First-principles data

| formula | space group | case | functional | result |
|---|---|---|---|---|
| fcc Ga | - | - | DFT (r2SCAN) | electronic DOS in a window of about ±0.2 eV centered on the Fermi energy 0.372 states/eV per atom; average Fermi velocity 16.80 10⁵ m/s; second-order elastic constant C11 55.64 GPa; second-order elastic constant C12 59.74 GPa; second-order elastic constant C44 4.93 GPa |
| Co2NiPtGe2Si2 | Pmm2 | - | r2SCAN+rVV10 | calculated band-gap energy 0.00 eV |
| MgI2O6 | P2_1, no. 4 | +6.75% shear strain between [010] and [001] | PBEsol+D3(BJ) | calculated direct band gap 3.360 eV |
| W | P6_3/mmc, no. 194 | - | DFT (PBE) | electronic DOS in a window of about ±0.2 eV centered on the Fermi energy 1.005 states/eV per atom |
| Al2Ga3BN6 | Cm, no. 8 | - | HSE06@PBE | calculated direct band gap 4.384 eV |
| NiTi2HfSi4 | Pm, no. 6 | +0.75% biaxial strain in the (100) plane | DFT (PBEsol) | electronic DOS in a window of about ±0.2 eV centered on the Fermi energy 0.581 states/eV per atom; E_strain 1.075 meV/atom; ⟨σ_∥⟩ (tension positive) 1.708 GPa |
| Al2Ga3P5 | Cm, no. 8 | -3% uniaxial strain along [100] | GFN1-xTB (tight binding) | mean atomic volume 21.6 A^3/atom |
| Pd2SeTe | P-6m2, no. 187 | -2% biaxial strain in the (0001) plane | PBE+SOC | electronic DOS in a window of about ±0.2 eV centered on the Fermi energy 0.543 states/eV per atom |
| NaCuHfN2 | P-4m2 | - | DFT (PBEsol) | second-order elastic constant C44 17.38 GPa; VRH Poisson's ratio 0.277; v_L (polycrystal) 4.456 km s⁻¹; v_t (polycrystal) 2.475 km s⁻¹; θ_D from the mean sound velocity 331.5 K |
| Pt2Ni4Si3 | Amm2, no. 38 | +1% uniaxial strain along [010] | DFT (PBE) | electronic DOS in a window of about ±0.2 eV centered on the Fermi energy 0.248 states/eV per atom; E_strain 0.495 meV/atom; longitudinal stress in uniaxial tension (+) or compression (−) 1.285 GPa |
| IrSrBaO4 | I4mm, no. 107 | +2.4% biaxial strain in the (001) plane | DFT (r2SCAN) | electronic DOS in a window of about ±0.2 eV centered on the Fermi energy 0.567 states/eV per atom; E_strain 15.84 meV/atom; ⟨σ_∥⟩ (tension positive) 6.769 GPa |
| CoNd3B5P2 | Cmcm, no. 63 | - | DFT (PBE) | formation energy -0.34 eV atom⁻¹ |